Computed values

amorphous SiO2 with 4.1 OH per nm², tetrakis(ethylmethylamido)hafnium adsorbed on a full inhibitor layer of butylphosphonic acid (bound by BuPO3H2 + OH* → PC4H10O3* + H2O; 3.4 per nm²), 1.45 nm² cell by ωB97M-V//r2SCAN+rVV10 (remark: not checked against measurements; one patch of a glass that a learned potential made; the slab has a lower form) → E_ads of the molecule (negative = bound) -1.11 eV